compound	space group	method	result
orthorhombic Mg2CoV2O8	Cmce	r2SCAN+U	√⟨u_a²⟩ of Mg at 298 K 0.070 Å; root mean square displacement (RMSD) of Mg along the crystallographic b axis at 298 K 0.077 Å; Mg c-axis RMS displacement at 298 K 0.079 Å; √⟨u_a²⟩ of Co at 298 K 0.070 Å; root mean square displacement (RMSD) of Co along the crystallographic b axis at 298 K 0.087 Å; Co c-axis RMS displacement at 298 K 0.064 Å
tetragonal LiBaZr2F11	I4/m	DFT-r2SCAN	F c-axis RMS displacement at 298 K 0.107 Å; rms displacement of F perpendicular to c at 298 K 0.110 Å
tetragonal TlSb4F13	I-4	DFT-r2SCAN	Tl c-axis RMS displacement at 298 K 0.163 Å; rms displacement of Tl perpendicular to c at 298 K 0.222 Å; Sb c-axis RMS displacement at 298 K 0.149 Å; rms displacement of Sb perpendicular to c at 298 K 0.141 Å; F c-axis RMS displacement at 298 K 0.175 Å; rms displacement of F perpendicular to c at 298 K 0.174 Å
orthorhombic KCu2NbS4	Ama2	DFT-r2SCAN	√⟨u_a²⟩ of K at 298 K 0.264 Å; root mean square displacement (RMSD) of K along the crystallographic b axis at 298 K 0.204 Å; K c-axis RMS displacement at 298 K 0.228 Å; √⟨u_a²⟩ of Cu at 298 K 0.143 Å; root mean square displacement (RMSD) of Cu along the crystallographic b axis at 298 K 0.166 Å; Cu c-axis RMS displacement at 298 K 0.121 Å
tetragonal CuAuIn2Te4	I-42m	r2SCAN+rVV10	Te c-axis RMS displacement at 298 K 0.119 Å; rms displacement of Te perpendicular to c at 298 K 0.127 Å
orthorhombic ZnP2	Pna21	DFT-r2SCAN	√⟨u_a²⟩ of Zn at 298 K 0.089 Å; root mean square displacement (RMSD) of Zn along the crystallographic b axis at 298 K 0.091 Å; Zn c-axis RMS displacement at 298 K 0.092 Å; √⟨u_a²⟩ of P at 298 K 0.081 Å; root mean square displacement (RMSD) of P along the crystallographic b axis at 298 K 0.078 Å; P c-axis RMS displacement at 298 K 0.079 Å
rhombohedral ScWF6	R-3	r2SCAN+U	Sc c-axis RMS displacement at 298 K 0.083 Å; rms displacement of Sc perpendicular to c at 298 K 0.090 Å; W c-axis RMS displacement at 298 K 0.078 Å; rms displacement of W perpendicular to c at 298 K 0.085 Å; F c-axis RMS displacement at 298 K 0.135 Å; rms displacement of F perpendicular to c at 298 K 0.130 Å
orthorhombic Ca5As4	Cmce	r2SCAN+rVV10	√⟨u_a²⟩ of Ca at 298 K 0.097 Å; root mean square displacement (RMSD) of Ca along the crystallographic b axis at 298 K 0.106 Å; Ca c-axis RMS displacement at 298 K 0.101 Å; √⟨u_a²⟩ of As at 298 K 0.096 Å; root mean square displacement (RMSD) of As along the crystallographic b axis at 298 K 0.096 Å; As c-axis RMS displacement at 298 K 0.097 Å
InPO4·2H2O	P21/c	DFT-r2SCAN	√⟨u_a²⟩ of P at 298 K 0.079 Å; root mean square displacement (RMSD) of P along the crystallographic b axis at 298 K 0.077 Å; P c-axis RMS displacement at 298 K 0.083 Å; √⟨u_a²⟩ of O at 298 K 0.109 Å; root mean square displacement (RMSD) of O along the crystallographic b axis at 298 K 0.109 Å; O c-axis RMS displacement at 298 K 0.124 Å
triclinic Na4NiTeO6	P-1	r2SCAN+U	√⟨u_a²⟩ of Na at 298 K 0.106 Å; root mean square displacement (RMSD) of Na along the crystallographic b axis at 298 K 0.129 Å; Na c-axis RMS displacement at 298 K 0.125 Å; √⟨u_a²⟩ of Ni at 298 K 0.065 Å; root mean square displacement (RMSD) of Ni along the crystallographic b axis at 298 K 0.074 Å; Ni c-axis RMS displacement at 298 K 0.067 Å
tetragonal Hf2NiRuSb2	I-42d	DFT-r2SCAN	Sb c-axis RMS displacement at 298 K 0.063 Å; rms displacement of Sb perpendicular to c at 298 K 0.063 Å
triclinic Li3Ga(BO3)2	P-1	DFT-r2SCAN	√⟨u_a²⟩ of Li at 298 K 0.102 Å; root mean square displacement (RMSD) of Li along the crystallographic b axis at 298 K 0.124 Å; Li c-axis RMS displacement at 298 K 0.116 Å; √⟨u_a²⟩ of Ga at 298 K 0.069 Å; root mean square displacement (RMSD) of Ga along the crystallographic b axis at 298 K 0.086 Å; Ga c-axis RMS displacement at 298 K 0.087 Å